beta-tin elemental silicon, uniaxial [110] strain of +4.5% by PBEsol => average transverse strain -1.385 %
WMoSSe3 (P3m1), -0.8% uniaxial strain along [11-20] by PBE+D3(BJ) => average transverse strain 0.138 %
SnSi$_{7}$C$_{8}$ (P3m1), uniaxial [0001] strain of -3% by PBEsol => average transverse strain 0.377 %
Mo$_{3}$WHf$_{2}$N$_{6}$ (P3m1), uniaxial [0001] strain of -0.8% by r²SCAN => average transverse strain 0.267 %
ilmenite-type manganese metatitanate, uniaxial [0001] strain of -1% by PBEsol => average transverse strain 0.261 %
MoTaHfC$_{3}$ (P$\bar{3}$m1), uniaxial [11$\bar{2}$0] strain of -0.75% by r²SCAN => average transverse strain 0.179 %
Ti$_{3}$Zr$_{2}$N$_{5}$ (R$\bar{3}$m), uniaxial [1$\bar{1}$00] strain of -1% by PBE => average transverse strain 0.258 %
SnLuPBr (R3m), uniaxial [0001] strain of +0.75% by rVV10 => average transverse strain -0.115 %